CrBiS3 in P-1, no. 2 by DFT-LDA → maximum atom-resolved spin moment 2.921 Bohr magnetons
D019 AlTi3, scandium incorporated on the titanium sublattice (Sc_Ti), site fraction 1/18 by rVV10 (remark: doubtful: it includes the strain energy of another functional's geometry) → substitution energy E_sub 0.4 eV
Hf2S in P63/mmc, (11-20) surface, 6.7 Å film by HSE → work function Φ 3.4 eV
Mo4S5Se2Te in Pm by HISS (remark: doubtful) → average electron effective mass 0.58 mₑ
La3Pt4Zn4 in C2/m, Ni substituting for Zn, 1 in 12 by HSE → substitution energy E_sub 0.8 eV
(001)-oriented In2Ag8Mg surface in C2/m, no. 12, t_film = 12.6 Å by GGA-PBEsol → surface energy γ 1.0 J/m²
HfTiNi2 in P21/m, (010) surface, 7.9 Å film by HSE (remark: doubtful: it includes the strain energy of another functional's geometry) → surface energy γ 2.2 J/m²
RhGaV6 in Pm-3, no. 200 by MS-PBEl → electronic density of states near the Fermi level (within about 0.4 eV) 1.013 states/eV per atom